| formula | space group | method | mean atomic volume [Å3/atom] |
|---|---|---|---|
| Al2CTe | P-4m2, no. 115 | PET-OMAD-S (machine-learned potential) | 18.7 |
| Sn5GeSi3C | Cm, no. 8 | PET-MAD-S 1.6 (machine-learned potential) | 24.9 |
| Ag2LaSrSb2 | P-3m1, no. 164 | PBEsol | 26.7 |
| La3AsS2 | Immm, no. 71 | MS-PBEl | 26.9 |